First-principles data

Crystal	Symmetry	System	Method	Remark	Formation energy [eV]
ordered Zr0.5Ti0.5Te2	No. 10	neutral tellurium monovacancy (next to 2 Ti and 1 Zr), 24-atom supercell, elemental reference states	r2SCAN+D3(BJ)-ATM	-	2.10
HfNb2WN4	No. 187	neutral tungsten monovacancy, 32-atom supercell, elemental reference states	MACE-MPA-0 (machine-learned potential)	-	-2.06
Zr8NO3	No. 12	neutral interstitial oxygen, 36-atom supercell, elemental reference states	DFT (PBEsol)	-	-4.99
Sr3Ga3Ge2TaO14	No. 150	neutral germanium monovacancy, 46-atom supercell, elemental reference states	r2SCAN meta-GGA	-	11.25
La2PdCuGe2	No. 187	neutral germanium monovacancy (next to 3 Pd), 24-atom supercell, elemental reference states	DFT (PBEsol)	doubtful: the cell's symmetry or starting geometry may have kept it from a lower structure	2.51
VMoPt4Si6	No. 6	neutral platinum monovacancy (site 1 of 4), 24-atom supercell, elemental reference states	HSE06 hybrid DFT	doubtful: it includes the strain energy of another functional's geometry	3.09
HfSTe	P21/m	neutral Hf vacancy, 24-atom cell, from the pure elements	rVV10	-	4.39
MnFeAl2	No. 119	neutral aluminum monovacancy (site 1 of 2), 36-atom supercell, elemental reference states	r2SCAN meta-GGA	-	1.99